Computed values

Ga₃Ir₂Ti₃ (space group P6̄2m) by r2SCAN meta-GGA -> nearest neighbours (Ti–Ir) 2.60 Å, nearest neighbours (Ir–Ga) 2.75 Å
C₂₄H₃₀Ho₂O₁₈P₆ (space group P1̄) by r2SCAN+rVV10 -> elastic constant (C44) 13.7 GPa, elastic constant (C55) 8.8 GPa, elastic constant (C66) 8.2 GPa, elastic constant (C14) -0.3 GPa, elastic constant (C15) 4.1 GPa, elastic constant (C16) -1.2 GPa
AuNb₂Zr₂ (space group I4/mmm) by r2SCAN meta-GGA -> mean Bader basin volume (Zr) 16.0 Å³, mean Bader basin volume (Nb) 20.2 Å³, mean Bader basin volume (Au) 25.6 Å³
CaO₂ (space group C2/c) by r2SCAN meta-GGA -> quadrupole coupling size (O) 18.3 MHz, highest NQR line (O) 5.47 MHz
Sc3RuB7 (space group Cmcm) by r2SCAN meta-GGA -> permittivity at 633 nm (ε1) 9.5, permittivity at 633 nm (ε2) 15
AgYTe₂O₈ (space group I4̄) by r2SCAN meta-GGA -> electron mass (in the ab plane) 0.39 m_e, electron mass (along c) 0.41 m_e
Al₉Co₄Y₁₁ (space group Cmmm) by r2SCAN meta-GGA -> magnetic moment 0.0 μB per atom
SnKCsSeS₂ (space group C2/m) by r2SCAN+rVV10 -> nearest neighbours (Sn–S) 2.34 Å, nearest neighbours (Sn–Se) 2.46 Å, nearest neighbours (K–S) 3.11 Å, nearest neighbours (Cs–S) 3.53 Å
TlCoFeF6 (space group P-1) by r2SCAN+U -> electron density of states mass 36 m_e, effective density of conduction states at 300 K 5.3e+21 per cm³, distance to the next conduction band of its spin 0.02 eV, distance to the conduction bottom of the other spin 0.00 eV, hole mass 12 m_e, hole density of states mass 11 m_e
Rh₉Ni₂Fe (space group P4/mmm) by r2SCAN meta-GGA -> mean Bader charge (Fe) 0.79 e, mean Bader charge (Ni) 0.28 e, mean Bader charge (Rh) -0.15 e
VIrB3 (space group Cmcm) by r2SCAN meta-GGA -> computed band gap 0.0 eV
ZrNF (space group R3̄m) by r2SCAN meta-GGA -> gap slope with pressure 3.8 meV/GPa, computed gap slope with log volume -0.70 eV, computed least direct gap slope with log volume -0.70 eV, hydrostatic bulk modulus 182 GPa
V₂PTe₂ (space group R3̄m) by r2SCAN+rVV10 -> field gradient Vzz (V) 2.72 ×10²¹ V/m², field gradient's asymmetry (V) 0.59, quadrupole coupling size (V) 3.43 MHz, highest NQR line (V) 0.707 MHz, field gradient Vzz (P) 1.41 ×10²¹ V/m², field gradient's asymmetry (P) 0.57
Rh₂PdTe₆ (space group P3̄1m) by r2SCAN+rVV10 -> states at the Fermi level 0.40 per eV per atom
C₂H₈N₂S₂Zn₂ (space group Pbca) by r2SCAN+SOC -> valence spin splitting 0.00 meV, valence spin splitting coefficient α 0.00 eV Å, conduction spin splitting 0.00 meV, conduction spin splitting coefficient α 0.00 eV Å
LiTlCuF6 (space group P-31c) by r2SCAN meta-GGA -> distance to the next valence band of its spin 0.70 eV
CoV₁₁ (space group Immm) by r2SCAN meta-GGA -> nearest neighbours (V–Co) 2.52 Å, nearest neighbours (V–V) 2.52 Å
Co₈Mg (space group I4/mmm) by r2SCAN meta-GGA -> mean Bader charge (Mg) 1.58 e, mean Bader charge (Co) -0.20 e
DyPo (space group Fm3̄m) by r2SCAN+rVV10 -> states at the Fermi level 0.63 per eV per atom
AlInYLa (space group P4mm) by r2SCAN meta-GGA -> field gradient Vzz (In) -0.44 ×10²¹ V/m², field gradient's asymmetry (In) 0.00, quadrupole coupling size (In) 8.12 MHz, highest NQR line (In) 1.35 MHz, field gradient Vzz (Al) -0.07 ×10²¹ V/m², field gradient's asymmetry (Al) 0.00
La₄CS₃ (space group P2/c) by r2SCAN meta-GGA -> resistivity times mean free path along worst axis 33.9 ×10⁻¹⁶ Ω m²
K2Ga2As3 (space group P21/c) by r2SCAN+rVV10 -> band centre from the valence band top (filled shells, As 4s) -9.97 eV, electrons per atom (filled shells, As 4p) 3.9, band centre from the valence band top (filled shells, As 4p) -2.05 eV
BaCu2Si (space group Cmcm) by r2SCAN meta-GGA -> quadrupole coupling size (Cu) 20.1 MHz, highest NQR line (Cu) 10.2 MHz, field gradient Vzz (Si) 1.20 ×10²¹ V/m², field gradient's asymmetry (Si) 0.01
NiFr₂O₂ (space group I4/mmm) by r2SCAN+U+rVV10 -> volume 27 Å³ per atom